Computed values

InGaZnO4 (P2/m), Si on Ga's site next to a vacancy of In, with its cations ordered, on the In site with 6 O neighbours at a mean 2.19 Å, net spin 1 μB at charge +1 and 2 μB at charge 0, in a metastable form at charge +1 and 0 | DD-r²SCAN (remark: the same atoms are lower as another defect; may be a broken-symmetry spin state; one charge is never the lowest (negative U)) | configuration coordinate displacement ΔQ for the +1/0 transition: 3.02 amu^½ Å | largest atomic displacement between the +1 and 0 charge states: 0.20 Å
h-boron nitride, B vacancy, M_tot = 1 μ_B at q = 0, M_tot = 2 μ_B at q = -1 | r2SCAN (remark: may be a broken-symmetry spin state) | configuration coordinate displacement ΔQ for the 0/-1 transition: 0.67 amu^½ Å | largest atomic displacement between the 0 and -1 charge states: 0.08 Å
diamond cubic silicon, interstitial O paired with a substitutional Zn impurity, M_tot = 1 μ_B at q = -1, M_tot = 0 μ_B at q = -2 | r2SCAN (remark: the pair isn't bound at some charges) | configuration coordinate displacement ΔQ for the -1/-2 transition: 4.36 amu^½ Å | largest atomic displacement between the -1 and -2 charge states: 0.85 Å
α-aluminum oxide (R3̄c), interstitial Cu, M_tot = 1 μ_B at q = +2, M_tot = 0 μ_B at q = +1 | DD-r²SCAN | configuration coordinate displacement ΔQ for the +2/+1 transition: 1.34 amu^½ Å | largest atomic displacement between the +2 and +1 charge states: 0.15 Å
w-aluminum nitride, Os substitutional on Al, M_tot = 0 μ_B at q = +1, M_tot = 1 μ_B at q = 0 | HSE06 | configuration coordinate displacement ΔQ for the +1/0 transition: 1.53 amu^½ Å | largest atomic displacement between the +1 and 0 charge states: 0.14 Å
4H-silicon carbide, Zn substitutional on Si, h Si site, moment 2 μB for q = 0 and 1 μB for q = -1, metastable structure for q = 0 and -1 | r2SCAN (remark: the spin is unsure) | configuration coordinate displacement ΔQ for the 0/-1 transition: 0.75 amu^½ Å | largest atomic displacement between the 0 and -1 charge states: 0.06 Å